GFN1-xTB (tight binding) predicts that Ga5P3As2 [R3m] has a VRH shear modulus G of 35.49 GPa, a Young's modulus E in the Hill approximation of 89.83 GPa, a c11 of 116.6 GPa, a c12 of 41.26 GPa, a c13 of 33.60 GPa and a c33 of 124.3 GPa.

PET-OMat-S (machine-learned potential) gives TaWO4 [P-42_1m, #113] (remark: doubtful: it relaxed to a cell whose proportions differ from the given one's by over 8%) a VRH shear modulus G of 77.78 GPa, a Young's modulus E in the Hill approximation of 207.1 GPa, a c11 of 260.5 GPa, a c12 of 185.0 GPa, a c13 of 155.2 GPa and a c33 of 336.0 GPa.

MACE-MPA-0 (machine-learned potential) predicts that Ga2AlSbAs2 [P3m1, #156] has a VRH shear modulus G of 26.89 GPa, a Young's modulus E in the Hill approximation of 69.46 GPa, a c11 of 96.44 GPa, a c12 of 35.98 GPa, a c13 of 30.75 GPa and a c33 of 111.9 GPa.

MACE-MPA-0 (machine-learned potential) gives Pb2CGe [Pmn2_1, #31] a VRH shear modulus G of 18.18 GPa and a Young's modulus E in the Hill approximation of 48.36 GPa.

MACE-MPA-0 (machine-learned potential) predicts that Sn2ZrTiO6 [R3m, #160] has a VRH shear modulus G of 20.06 GPa, a Young's modulus E in the Hill approximation of 56.32 GPa, an energy difference ΔE with respect to the Amm2 phase of -5.74 meV/atom, a νH of 0.404, a longitudinal wave velocity of the polycrystalline aggregate of 4.763 km/s and a transverse elastic wave velocity in the polycrystal of 1.916 km/s.

GFN1-xTB (tight binding) predicts that ordered GaP0.2As0.8 [R3m, #160] has a VRH shear modulus G of 31.30 GPa, a Young's modulus E in the Hill approximation of 79.75 GPa, a c11 of 105.5 GPa, a c12 of 38.48 GPa, a c13 of 32.23 GPa and a c33 of 112.2 GPa.

PET-MAD-S 1.6 (machine-learned potential) predicts that YScGaN3 [P3m1, #156] has a VRH shear modulus G of 82.98 GPa, a Young's modulus E in the Hill approximation of 216.9 GPa, a c11 of 346.4 GPa, a c12 of 135.6 GPa, a c13 of 87.06 GPa and a c33 of 376.3 GPa.

PET-OMAD-S (machine-learned potential) gives SiGe [P63/mmc] a VRH shear modulus G of 46.45 GPa, a Young's modulus E in the Hill approximation of 116.0 GPa, a c11 of 143.7 GPa, a c12 of 53.10 GPa, a c13 of 35.44 GPa and a c33 of 158.4 GPa.